First-principles data

With r²SCAN-L, we obtain for CrB-type TaB (+1.5% shear, axes [100] and [010]) an electronic density of states near the Fermi level (within about 0.2 eV) of 0.213 states/eV per atom, an average Fermi velocity of 6.387 10⁵ m/s, a strain energy per atom of 1.895 meV atom⁻¹ and a shear stress σ$_s$ of 3.605 GPa.
Calculations on Ni$_2$Pt$_2$GeSi (#99) with r²SCAN yield an electronic density of states near the Fermi level (within about 0.2 eV) of 0.121 states/eV per atom, an isotropically averaged Drude plasma energy of 3.626 eV, an ab-plane unscreened plasma frequency of 3.806 eV, a c-axis unscreened plasma energy of 3.238 eV, a directionally averaged resistivity–mean free path product of 29.14 10⁻¹⁶ Ω m² and a resistivity–mean free path product in the basal plane of 26.46 10⁻¹⁶ Ω m².
With DFT-LDA, we obtain for GaLaCaSi (#38) an electronic density of states near the Fermi level (within about 0.2 eV) of 0.481 states/eV per atom and an average Fermi velocity of 2.981 10⁵ m/s.
Calculations on GaZnAu$_2$Pb (#156) with r²SCAN (remark: doubtful: it relaxed to a cell whose proportions differ from the given one's by over 8%) yield an electronic density of states near the Fermi level (within about 0.2 eV) of 0.419 states/eV per atom.
With DFT-LDA, we obtain for HfPd$_5$ (#65) an electronic density of states near the Fermi level (within about 0.2 eV) of 0.457 states/eV per atom.
With HSE, we obtain for NiRhAs (#216) an electronic density of states near the Fermi level (within about 0.2 eV) of 0.397 states/eV per atom and an average Fermi velocity of 5.659 10⁵ m/s.
Calculations on PtNbTa (#69) with r²SCAN+rVV10 yield an electronic density of states near the Fermi level (within about 0.2 eV) of 0.753 states/eV per atom.
Calculations on AlTa$_2$ (#69) with BLYP yield an electronic density of states near the Fermi level (within about 0.2 eV) of 0.702 states/eV per atom, an average Fermi velocity of 4.422 10⁵ m/s, an isotropically averaged Drude plasma energy of 5.372 eV and a directionally averaged resistivity–mean free path product of 10.00 10⁻¹⁶ Ω m².
Calculations on RhHfP (#189) with DFT-LDA yield an electronic density of states near the Fermi level (within about 0.2 eV) of 0.402 states/eV per atom.
With MVS, we obtain for NbTiSc$_2$Ge$_2$ (#115) an electronic density of states near the Fermi level (within about 0.2 eV) of 0.702 states/eV per atom.
Calculations on InV$_3$ (#223) with WC yield an electronic density of states near the Fermi level (within about 0.2 eV) of 1.940 states/eV per atom.
With HSE, we obtain for In$_2$ZnLaAl (#119) an electronic density of states near the Fermi level (within about 0.2 eV) of 0.242 states/eV per atom.
With r²SCAN, we obtain for Ag$_3$Pt (#123) an electronic density of states near the Fermi level (within about 0.2 eV) of 0.342 states/eV per atom, an average Fermi velocity of 9.055 10⁵ m/s, a polycrystalline shear modulus in the Voigt-Reuss-Hill approximation of 38.17 GPa, an isotropic Young's modulus in the Voigt–Reuss–Hill (VRH) scheme of 104.6 GPa, a c$_{11}$ of 208.1 GPa and a c$_{12}$ of 82.98 GPa.
Calculations on Ti$_2$HfB$_6$ (#191) with r²SCAN yield an electronic density of states near the Fermi level (within about 0.2 eV) of 0.131 states/eV per atom.
With HSE, we obtain for Zr5Co (P4/mmm) (on the lattice of Ti5Co) an electronic density of states near the Fermi level (within about 0.2 eV) of 0.626 states/eV per atom.
With vdW-DF-cx, we obtain for YZrP2 (P4/mmm) an electronic density of states near the Fermi level (within about 0.2 eV) of 0.340 states/eV per atom and an average Fermi velocity of 7.241 10⁵ m/s.
With r²SCAN+SOC, we obtain for Y4AsS3 (I4/mmm) an electronic density of states near the Fermi level (within about 0.2 eV) of 0.393 states/eV per atom.
Calculations on Ag2SnSb2 (R-3m) with HSE yield an electronic density of states near the Fermi level (within about 0.2 eV) of 0.425 states/eV per atom.
Calculations on MoTa$_4$ (#12) with vdW-DF-C09 yield an electronic density of states near the Fermi level (within about 0.2 eV) of 1.057 states/eV per atom.
Calculations on TiW$_2$Si$_2$C$_5$ (#160) (+2% axial strain in the [0001] direction) with r²SCAN+rVV10 yield an electronic density of states near the Fermi level (within about 0.2 eV) of 0.328 states/eV per atom, a strain energy per atom of 5.124 meV atom⁻¹ and a tension-positive uniaxial stress of 7.096 GPa.
With WC, we obtain for Ni$_3$SbSn$_2$ (#191) an electronic density of states near the Fermi level (within about 0.2 eV) of 0.675 states/eV per atom.
Calculations on Hf$_5$BN$_4$ (#87) (at a pressure of 6 GPa) with AM05 yield an electronic density of states near the Fermi level (within about 0.2 eV) of 0.245 states/eV per atom.
Calculations on Bi$_2$TlIn (#122) with PBEsol+D3(BJ) yield an electronic density of states near the Fermi level (within about 0.2 eV) of 0.180 states/eV per atom.
With vdW-DF2, we obtain for Ti3O (R-3c) an electronic density of states near the Fermi level (within about 0.2 eV) of 0.689 states/eV per atom.
Calculations on V$_4$NbTa (#216) with HSE12s yield an electronic density of states near the Fermi level (within about 0.2 eV) of 1.292 states/eV per atom.
Calculations on Ti5VNiPd (Pmm2) (+1.5% biaxial strain in the (100) plane) with rVV10 yield an electronic density of states near the Fermi level (within about 0.2 eV) of 1.193 states/eV per atom.
With WC, we obtain for rock-salt GaTe (-2% axial strain in the [111] direction) an electronic density of states near the Fermi level (within about 0.2 eV) of 0.406 states/eV per atom and an average Fermi velocity of 11.25 10⁵ m/s.
With GGA-PBEsol, we obtain for VTaSc$_6$O$_2$ (#225) an electronic density of states near the Fermi level (within about 0.2 eV) of 0.997 states/eV per atom, a spin polarization near E$_F$ of -38.48 %, a polycrystalline shear modulus in the Voigt-Reuss-Hill approximation of 51.23 GPa, an isotropic Young's modulus in the Voigt–Reuss–Hill (VRH) scheme of 132.7 GPa, a c$_{11}$ of 148.1 GPa and a c$_{12}$ of 88.14 GPa.
With DFT-LDA, we obtain for WB (#63) (in the CrB lattice) an electronic density of states near the Fermi level (within about 0.2 eV) of 0.289 states/eV per atom and an average Fermi velocity of 8.696 10⁵ m/s.
With WC, we obtain for La3GaO (P4/mmm) an electronic density of states near the Fermi level (within about 0.2 eV) of 0.990 states/eV per atom.
Calculations on Au5Ni (P4/mmm) (on the lattice of Pt5Ni) with HISS yield an electronic density of states near the Fermi level (within about 0.2 eV) of 0.264 states/eV per atom.
Calculations on NbTaHf (#74) with MS1 yield an electronic density of states near the Fermi level (within about 0.2 eV) of 1.815 states/eV per atom.